DFT results

- a free-standing (001) film of 6 cation layers cut from polar orthorhombic (Pca21) Hf0.5Zr0.5O2, polar axis c, Hf and Zr in alternate planes, 1×2 cell, with 1 × (F⁻ added on the positive face and O replaced by F on the negative face) per 53 Å² cell: PBEsol on r²SCAN+rVV10 geometries (remark: not checked against measurements) difference in vacuum energy level, positively poled face minus negatively poled face 0.36 eV
- a free-standing (001) film of 6 cation layers cut from polar orthorhombic (Pca21) HfO2, polar axis c, with 1 HF taken up on each face per 26 Å² cell, faces named by its polarization as cut: LDA on r²SCAN+rVV10 geometries (remark: not checked against measurements; the film left that phase as it relaxed, and what it became depends on the search; sensitive to the arrangement of H) difference in vacuum energy level, positively poled face minus negatively poled face -0.23 eV
- free-standing (111) slab of polar orthorhombic (Pca21) ZrO₂ with 5 cation layers, polar axis ∥ c, double-sided H₂O adsorption at 2 per 46 Å² per face: r²SCAN on r²SCAN+rVV10 geometries (remark: not checked against measurements; it may have no barrier to the lower form; sensitive to the arrangement of H; only metastable) difference in vacuum energy level, positively poled face minus negatively poled face -1.03 eV